Simulation summary

Compound & Symmetry & System & Theory & Remark & Surface formation energy [J/m^2] \\
\hline
MoRe2B(0 0 1) surface & Cmcm, no. 63 & - & GGA-PBEsol & - & 3.85 \\
WOsSi(1 1 0) surface & F-43m, no. 216 & - & r²SCAN & - & 2.95 \\
RuSbI(1 1 0) surface & P213, no. 198 & - & r2SCAN+rVV10 & - & 1.13 \\
LuZn3As3(0001) surface & P-3m1, no. 164 & - & r²SCAN & - & 0.17 \\
GaSiAsO6(10-11) surface & P312, no. 149 & - & r²SCAN & may be polar & 1.29 \\
Sc6S7 & P-3 & (0001) surface & r2SCAN+rVV10 & - & 0.41 \\
LiSr3AlSb2Se2(1 0 -2) surface & P21/c, no. 14 & - & r2SCAN+rVV10 & - & 0.60 \\
Nd3Y2Ge3(10-12) surface & P63/mcm, no. 193 & - & r²SCAN & - & 1.04 \\
Mg2Zr3N5(0 0 1) surface & Cmmm, no. 65 & - & r²SCAN & - & 1.37 \\
Ti3Au2C2 & P63mc & (0001) surface & r²SCAN & - & 0.81 \\
elpasolite Cs2NaScBr6(1 0 0) surface & Fm-3m, no. 225 & - & r2SCAN+rVV10 & - & 0.29 \\
Zr2ON2(0 0 1) surface & C2/m, no. 12 & - & r²SCAN & - & 1.48 \\
Hg2CdSeS2 & Imm2 & (010) surface & r²SCAN & - & 0.26 \\
CoZn3Ga(41-50) surface & R-3m, no. 166 & no spin & r²SCAN & - & 1.38 \\
MnSn2O5(1 0 -2) surface & P-1, no. 2 & - & r²SCAN & - & 1.13 \\
CdZnTe2(10-14) surface & R3m, no. 160 & - & r2SCAN+rVV10 & - & 0.47 \\
FeNi2Ir2(01-15) surface & R-3m, no. 166 & - & r²SCAN & - & 2.15 \\
Lu2Co2Ga(0 1 1) surface & Immm, no. 71 & no spin & GGA-PBEsol & - & 1.69 \\
ZrTiC(1 0 0) surface & F-43m, no. 216 & - & r²SCAN & - & 1.89 \\
InGa3Ge2S2(0 0 1) surface & Pc, no. 7 & - & r²SCAN & - & 0.54 \\
Ti2ReN4(0 0 1) surface & P4/nmm, no. 129 & - & GGA-PBEsol & - & 0.83 \\
CdZn4O5(1 1 0) surface & Pna21, no. 33 & - & r²SCAN & - & 1.07 \\
ScSe2(0001) surface & P-3m1, no. 164 & - & r2SCAN+D4 & - & 0.19 \\
Tl3CdCl5(2 0 -1) surface & C2/m, no. 12 & - & r2SCAN+rVV10 & perhaps lowered by a distortion & 0.23 \\